First-principles data

We ran LAK on r2SCAN geometries on an H atom (neighbours Zn at 1.62 Å (which has 3 O), In at 1.91 Å (4 O); nearest O at 2.45 and 2.58 Å) at an O vacancy holding one H (charge -1; as H on metal; the missing O was bonded to 1 In, 1 Ga and 1 Zn; nearest metals Ga at 1.4 Å, In at 1.7 Å, Zn at 2.2 Å, Zn at 3.3 Å and In at 3.5 Å) in a-InGaZnO$_4$ (remark: such values missed their lab check, which had only other elements; a learned potential made the glass; metals trap two of the electrons, and in HSE06 such forms are almost never as stable as charge +1) and found that its nuclear quadrupole coupling constant C_Q of ²H is 0.096 MHz and its quadrupole asymmetry parameter η is 0.02.

We ran HSE06 on r2SCAN geometries on an H atom (of a hydroxyl; nearest O at 1.023 and 1.48 Å; its O has Zn at 1.99 Å (which has 4 O), In at 2.20 Å (6 O), In at 2.27 Å (6 O)) at interstitial H (charge -1; as a hydroxyl; nearest metals Zn at 2.0 Å, In at 2.4 Å, In at 2.7 Å, In at 2.7 Å and In at 3.0 Å) in amorphous In-Zn oxide (In:Zn = 1:1) (remark: such values missed their lab check, which had only other elements; a learned potential made the glass; metals trap two of the electrons, and in HSE06 such forms are almost never as stable as charge +1) and found that its nuclear quadrupole coupling constant C_Q of ²H is 0.143 MHz and its quadrupole asymmetry parameter η is 0.20.

When an H atom (of a hydroxyl; nearest O at 0.977 and 1.91 Å; its O has Zn at 2.00 Å (which has 4 O), Zn at 2.17 Å (4 O), In at 2.33 Å (4 O)) at interstitial H (charge -1; as a hydroxyl; nearest metals Zn at 2.4 Å, Zn at 2.5 Å, Zn at 2.6 Å, Zn at 2.6 Å and Zn at 2.7 Å) in amorphous In-Zn-O with In:Zn = 1:3 is calculated with HSE06 on r2SCAN geometries (remark: such values missed their lab check, which had only other elements; a learned potential made the glass; it may ionize in a larger cell; metals trap two of the electrons, and in HSE06 such forms are almost never as stable as charge +1), the nuclear quadrupole coupling constant C_Q of ²H is 0.260 MHz and the quadrupole asymmetry parameter η is 0.02.

When an H atom (neighbours Ga at 1.60 Å (which has 3 O), Zn at 1.78 Å (3 O); nearest O at 2.52 and 2.63 Å) at an O vacancy holding two H (charge +2; as one H on metal and a hydroxyl; the missing O was bonded to 1 Ga and 3 Zn; nearest metals Ga at 1.7 Å, Zn at 2.0 Å, Zn at 2.1 Å, Zn at 2.4 Å and Ga at 3.3 Å) in amorphous 1:3:6 indium-gallium-zinc oxide is calculated with LAK on r2SCAN geometries (remark: such values missed their lab check, which had only other elements; a learned potential made the glass; includes a lasting rearrangement of the glass), the nuclear quadrupole coupling constant C_Q of ²H is 0.082 MHz and the quadrupole asymmetry parameter η is 0.26.

We ran LAK on r2SCAN geometries on an H atom (neighbours In at 1.84 Å (which has 5 O), In at 1.99 Å (4 O); nearest O at 2.50 and 2.59 Å) at interstitial H (charge -1; as H on metal; nearest metals In at 1.8 Å, In at 2.0 Å, In at 2.8 Å, In at 3.2 Å and In at 3.3 Å) in a-In$_2$O$_3$ (remark: such values missed their lab check, which had only other elements; a learned potential made the glass; usually not the lowest form at this charge) and found that its nuclear quadrupole coupling constant C_Q of ²H is 0.046 MHz and its quadrupole asymmetry parameter η is 0.66.

When an H atom (of a hydroxyl; nearest O at 1.008 and 1.61 Å; its O has In at 2.08 Å (which has 5 O), In at 2.12 Å (5 O)) at interstitial H (charge -1; as a hydroxyl; nearest metals In at 2.6 Å, In at 2.6 Å, In at 2.8 Å, In at 2.9 Å and In at 3.0 Å) in amorphous 10:1:1 indium-gallium-zinc oxide is calculated with LAK on r2SCAN geometries (remark: such values missed their lab check, which had only other elements; a learned potential made the glass; it may ionize in a larger cell; metals trap two of the electrons, and in HSE06 such forms are almost never as stable as charge +1; includes a lasting rearrangement of the glass), the nuclear quadrupole coupling constant C_Q of ²H is 0.169 MHz and the quadrupole asymmetry parameter η is 0.09.

When an H atom (of a hydroxyl; nearest O at 1.001 and 1.68 Å; its O has In at 2.14 Å (which has 5 O), In at 2.22 Å (6 O), In at 2.33 Å (5 O)) at interstitial H (charge +1; as a hydroxyl; nearest metals In at 2.5 Å, In at 2.6 Å, In at 2.7 Å, In at 2.9 Å and In at 3.0 Å) in amorphous In-Zn-O with In:Zn = 5:1 is calculated with HSE06 on r2SCAN geometries (remark: such values missed their lab check, which had only other elements; a learned potential made the glass), the nuclear quadrupole coupling constant C_Q of ²H is 0.190 MHz and the quadrupole asymmetry parameter η is 0.02.

When an H atom (neighbours Zn at 1.66 Å (which has 3 O), In at 2.03 Å (4 O); nearest O at 2.59 and 2.62 Å) at interstitial H (charge -1; as H on metal; nearest metals Zn at 1.7 Å, In at 2.0 Å, In at 2.6 Å, Zn at 3.0 Å and Ga at 3.1 Å) in amorphous 5:1:6 indium-gallium-zinc oxide is calculated with LAK on r2SCAN geometries (remark: such values missed their lab check, which had only other elements; a learned potential made the glass; usually not the lowest form at this charge), the nuclear quadrupole coupling constant C_Q of ²H is 0.058 MHz and the quadrupole asymmetry parameter η is 0.36.

We ran HSE06 on r2SCAN geometries on an H atom (neighbours Zn at 1.71 Å (which has 3 O), Zn at 1.75 Å (3 O); nearest O at 2.94 and 3.08 Å) at an O vacancy holding one H (charge +1; as H on metal; the missing O was bonded to 4 Zn; nearest metals Zn at 1.8 Å, Zn at 2.0 Å, Zn at 2.5 Å, Zn at 3.0 Å and Ga at 3.0 Å) in amorphous Ga-Zn oxide (Ga:Zn = 1:2) (remark: such values missed their lab check, which had only other elements; a learned potential made the glass) and found that its nuclear quadrupole coupling constant C_Q of ²H is 0.061 MHz and its quadrupole asymmetry parameter η is 0.25.

When an H atom (of a hydroxyl; nearest O at 1.043 and 1.45 Å; its O has Ga at 2.02 Å (which has 3 O), In at 2.19 Å (5 O), In at 2.29 Å (7 O)) at interstitial H (charge -1; as a hydroxyl; nearest metals Ga at 2.4 Å, In at 2.7 Å, In at 2.7 Å, In at 2.8 Å and In at 2.8 Å) in amorphous 2:1:1 indium-gallium-zinc oxide is calculated with r²SCAN (remark: such values missed their lab check, which had only other elements; a learned potential made the glass; metals trap two of the electrons, and in HSE06 such forms are almost never as stable as charge +1), the nuclear quadrupole coupling constant C_Q of ²H is 0.114 MHz and the quadrupole asymmetry parameter η is 0.05.

When an H atom (neighbours Ga at 1.57 Å (which has 4 O); nearest O at 2.27 and 2.41 Å) at interstitial H (charge -1; as H on metal; nearest metals Ga at 1.6 Å, Ga at 2.3 Å, Ga at 2.6 Å, Ga at 2.7 Å and Ga at 3.1 Å) in amorphous Ga2O3 is calculated with HSE06 on r2SCAN geometries (remark: such values missed their lab check, which had only other elements; a learned potential made the glass; usually not the lowest form at this charge; includes a lasting rearrangement of the glass), the nuclear quadrupole coupling constant C_Q of ²H is 0.072 MHz and the quadrupole asymmetry parameter η is 0.18.

When an H atom (neighbours Ga at 1.72 Å (which has 4 O), Ga at 1.87 Å (4 O); nearest O at 2.62 and 2.62 Å) at an O vacancy holding one H (charge +1; as H on metal; the missing O was bonded to 3 Ga; nearest metals Ga at 1.9 Å, Ga at 2.1 Å, Ga at 2.3 Å, In at 3.0 Å and Ga at 3.4 Å) in amorphous In-Ga oxide (In:Ga = 1:5) is calculated with r²SCAN (remark: such values missed their lab check, which had only other elements; a learned potential made the glass), the nuclear quadrupole coupling constant C_Q of ²H is 0.061 MHz and the quadrupole asymmetry parameter η is 0.19.